Computed values

## Ti2OS2 (P-6m2), (11-20) surface, 10.0 Å film
SevenNet-l3i5 (machine-learned potential) results
E_surf: 1.06 J/m^2

## InMn₂B₂(100) surface (Cmmm), 4.3 Å slab
rev-vdW-DF2 results
remark: doubtful: it includes the strain energy of another functional's geometry
E_surf: 2.92 J/m^2